Compound; Symmetry; experimental value; Method; Result
ordered Mg1.5Hg0.5Pt; P4/mmm; -; r2SCAN; "density 10.73 g/cm³; energy above competing phases 4 meV/atom; cohesive energy 3.51 eV/atom; states at Fermi level 0.26 per eV per atom"
TaIr; I4_1/amd; -; r2SCAN; "density 19.46 g/cm³; energy above competing phases 78 meV/atom; cohesive energy 8.11 eV/atom; states at Fermi level 0.52 per eV per atom"
delafossite copper(I) aluminate; R-3m; density = 5.104 g/cm³ (rhombohedral, X-ray); r2SCAN; "density 5.14 g/cm³; energy above competing phases -30 meV/atom; cohesive energy 5.58 eV/atom"
K22Si10O21; P1; -; r2SCAN; "density 2.29 g/cm³; energy above competing phases 45 meV/atom; cohesive energy 4.35 eV/atom"
La2BeN2; I4/mmm; -; PBE; "density 6.32 g/cm³; energy above competing phases 7 meV/atom; cohesive energy 5.60 eV/atom; states at Fermi level 0.48 per eV per atom"
Cs2SnICl3; Aem2; -; r2SCAN+rVV10; "density 3.72 g/cm³; energy above competing phases 15 meV/atom; cohesive energy 3.22 eV/atom"
SrAu2O4; I4_1/a; -; r2SCAN; "density 9.21 g/cm³; energy above competing phases -220 meV/atom; cohesive energy 4.10 eV/atom"
RbNa2CuCl4; Cmcm; -; r2SCAN; "density 2.88 g/cm³; energy above competing phases 18 meV/atom; cohesive energy 3.24 eV/atom"
TaSeS; P6_3/mmc; -; r2SCAN; "density 7.62 g/cm³; energy above competing phases 21 meV/atom; cohesive energy 5.53 eV/atom; states at Fermi level 0.55 per eV per atom"
rock-salt aluminium nitride; -; "AlN (2H, P63mc): density = 3.26 g/cm³; AlN (P63mc): cohesive energy = 5.76 eV per atom (heats of formation)"; r2SCAN; "density 4.14 g/cm³; energy above competing phases 168 meV/atom; cohesive energy 5.65 eV/atom"
Na13Sn3Te2; I4/mmm; -; r2SCAN; "density 2.88 g/cm³; cohesive energy 2.07 eV/atom; states at Fermi level 0.247 per eV per atom"
BaMgGa; P4/nmm; -; r2SCAN; "density 4.18 g/cm³; energy above competing phases -23 meV/atom; cohesive energy 2.57 eV/atom; states at Fermi level 0.69 per eV per atom"
LiMg4Au5Ge5; P6_3mc; -; r2SCAN; "density 8.29 g/cm³; energy above competing phases 67 meV/atom; cohesive energy 3.33 eV/atom; states at Fermi level 0.40 per eV per atom"
6R-tantalum(IV) sulfide; -; "TaS2 (hexagonal): density = 6.86 g/cm³ (298 K); TaS2 (phase not stated): cohesive energy = 5.87 eV per atom"; r2SCAN+rVV10; "density 7.01 g/cm³; energy above competing phases 12 meV/atom; cohesive energy 6.03 eV/atom; states at Fermi level 0.54 per eV per atom"
Li2Zn5; P6/mmm; -; r2SCAN+rVV10; "density 5.36 g/cm³; energy above competing phases 97 meV/atom; cohesive energy 1.74 eV/atom; states at Fermi level 0.24 per eV per atom"
TlC2N3; Imm2; -; r2SCAN+rVV10; "density 4.34 g/cm³; energy above competing phases 291 meV/atom; cohesive energy 5.09 eV/atom"
TiMoGe; P4/nmm; -; r2SCAN; "density 7.50 g/cm³; energy above competing phases 81 meV/atom; cohesive energy 5.16 eV/atom; states at Fermi level 0.69 per eV per atom"
TaRhGe; Pnma; -; PBE; "density 12.69 g/cm³; energy above competing phases -73 meV/atom; cohesive energy 6.41 eV/atom; states at Fermi level 0.20 per eV per atom"
Li6V9O8(PO4)4; P-3m1; -; r2SCAN+U; "density 4.07 g/cm³; energy above competing phases 110 meV/atom"
LuNiCdIn4; P4/mmm; -; r2SCAN; "density 8.93 g/cm³; energy above competing phases -7 meV/atom; cohesive energy 3.13 eV/atom; states at Fermi level 0.32 per eV per atom"
AgCuI2; Pccm; -; optB86b-vdW; "density 6.10 g/cm³; energy above competing phases 24 meV/atom"
CaMgAg6; P4/mmm; -; r2SCAN; "density 7.81 g/cm³; cohesive energy 2.74 eV/atom; states at Fermi level 0.344 per eV per atom"
Li2HgZrF8; I-4; -; r2SCAN; "density 5.42 g/cm³; energy above competing phases -6 meV/atom; cohesive energy 4.54 eV/atom"
RbLiCdO2; C2/m; -; r2SCAN; "density 4.85 g/cm³; energy above competing phases 0 meV/atom; cohesive energy 3.29 eV/atom"